DFT results

Calculations on orthorhombic ZnCdTe2 [Pmn2_1, #31] with PBEsol (remark: doubtful) yield an average high-frequency dielectric constant of 9.205 and a long-wavelength index of refraction (isotropic average) of 3.034.
With PBE0, we obtain for Al5As3Sb2 [R3m] a theoretical bandgap energy of 2.01 eV.
Calculations on tetragonal RbLi2SeCl [I4mm, #107] with PBEsol yield an elastic stiffness coefficient c13 of 8.78 GPa, an elastic stiffness coefficient c33 of 24.97 GPa and an elastic stiffness coefficient c44 of 1.73 GPa.
Calculations on orthorhombic Pb3SnTe4 [Cmmm, #65] with PET-MAD-S 1.6 (machine-learned potential) yield a ΔE_f of -0.46 eV per atom.
Calculations on Pd7Cu [Fm-3m] with HSE06 yield a DOS within ~0.2 eV of E_F of 1.270 states/eV per atom.
Calculations on tetragonal Ag2ZnSiTe4 [I-4, #82] with HSE06 yield a CBM effective mass of 0.13 mₑ.
With PET-MAD-S 1.6 (machine-learned potential), we obtain for monoclinic Pb6S2SeTe3 [C2/m, #12] a min. optical phonon freq. at Γ (imag. as negative) of 19.86 cm⁻¹.
With PET-OMat-S (machine-learned potential), we obtain for AlB3P2As2 [P3m1] (+2% biaxial strain in the (0001) plane) a strain-induced change in total energy of 7.192 meV atom⁻¹ and a direction-averaged in-plane stress σ_ip (positive for tension) of 3.697 GPa.
With PBEsol, we obtain for rhombohedral Ti3Ru4Al [R-3m, #166] a DOS within ~0.2 eV of E_F of 0.532 states/eV per atom.
Calculations on monoclinic InGa3As4 [Pm, #6] with LDA (remark: doubtful: it includes the strain energy of another functional's geometry) yield a ΔE_f of -0.27 eV per atom.
Calculations on trigonal PdCu2 [P-3m1, #164] with r²SCAN yield a density ρ of 10.11 g/cc, a ⟨d_NN⟩ of 2.544 angstrom, a unit-cell parameter a of 2.662 angstrom, a lattice parameter c of 6.254 angstrom and an average nearest-neighbor distance at the 12-coordinate Cu site of 2.614 angstrom.
Calculations on monoclinic Sr2ZnCd3Ge2Si2 [C2, #5] with r²SCAN yield a mean atomic volume of 22.3 Å^3/atom.
With r²SCAN, we obtain for trigonal NbMoSe3Te [P3m1, #156] (under biaxial strain of -3% in the (0001) plane, other dimensions fixed) a theoretical bandgap energy of 0.00 eV.
With r²SCAN, we obtain for orthorhombic In4AlPAs4 [Imm2, #44] a CBM effective mass of 0.05 mₑ.
With r²SCAN, we obtain for monoclinic SrCoS2O8 [C2/m, #12] (with the lattice vectors of BaCoS2O8) a largest local spin magnetic moment μ_spin of 2.654 μ_B.
Calculations on ZnCrF6 [R-3] with LDA+SOC yield a largest local spin magnetic moment μ_spin of 1.866 μ_B and a maximum absolute local orbital moment of 0.110 μ_B.
Calculations on tetragonal NiZnGe [P4/nmm, #129] with r²SCAN yield a theoretical bandgap energy of 0.00 eV.
Calculations on cubic LiMgPtP [F-43m, #216] with rev-vdW-DF2 yield a mean atomic volume of 14.4 Å^3/atom.
With optB88-vdW, we obtain for half-Heusler TiCoSb (-3% [110] uniaxial strain, lateral dimensions fixed) a strain-induced change in total energy of 12.06 meV atom⁻¹ and a uniaxial stress σ (positive in tension) of -7.697 GPa.
With AM05, we obtain for Co2NiIn2 [R3m] a DOS within ~0.2 eV of E_F of 1.346 states/eV per atom, a spin polarization around the Fermi energy of -68.49 % and a largest local spin magnetic moment μ_spin of 1.518 μ_B.
With r2SCAN+D3(BJ)-ATM, we obtain for layered LiNbO2 (+2% (10-10) biaxial strain) an ε(0) of 16.0.
Calculations on tetragonal Li2GaScO4 [I-4, #82] with PBEsol yield a theoretical direct gap E_g,dir of 4.417 eV.
With rev-vdW-DF2, we obtain for cubic Sr3BaS4 [Pm-3m, #221] a CBM effective mass of 0.43 mₑ.
With HSE06, we obtain for rhombohedral CsCl3 [R-3m, #166] a CBM effective mass of 0.99 mₑ.
With r2SCAN+SOC, we obtain for CdHg2Zn2Se5 [R3m] (remark: doubtful: it includes the strain energy of another functional's geometry) a ΔE_f of -0.57 eV per atom.
With PET-OMat-S (machine-learned potential), we obtain for triclinic Zr8TaW [P-1, #2] an incompressibility of 87 GPa.
Calculations on rhombohedral ZnBiAsSe [R3m, #160] with r²SCAN (remark: doubtful) yield a CBM effective mass of 0.15 mₑ.
With LDA, we obtain for hexagonal NbAl3 [P6_3/mmc, #194] (remark: doubtful: it includes the strain energy of another functional's geometry) a ΔE_f of -0.24 eV per atom. In experiments on NbAl3 (I4/mmm), the formation enthalpy is -28.4 kcal/mol (298 K).
With PBEsol, we obtain for tetragonal Li2ZnGeTe4 [I-42m, #121] a ΔE_f of -0.45 eV per atom.
With rVV10, we obtain for trigonal HfMoS3Te [P3m1, #156] an incompressibility of 48 GPa.
Calculations on K2InGaH4 [Amm2] with PBEsol (remark: doubtful) yield a harmonic average of the effective mass of holes over crystal directions of 0.159 mₑ.
Calculations on tetragonal BaCaAg2Te2F2 [P4mm, #99] with PBEsol (remark: without LO-TO splitting) yield a highest Γ-point phonon frequency of 252 cm⁻¹.